DFT results

InGaZnO4 in the amorphous phase, O atom (bonded to 2 In and 1 Ga; 3.98 Å from the defect) at interstitial H (charge +1; as a hydroxyl; nearest metals Ga at 2.3 Å, In at 2.7 Å, In at 2.8 Å, Ga at 2.8 Å and In at 3.0 Å) by LAK on r2SCAN geometries (remark: such values missed their lab check; a learned potential made the glass; the sign means little, as η is near 1) => oxygen-17 quadrupolar coupling C_Q 3.51 MHz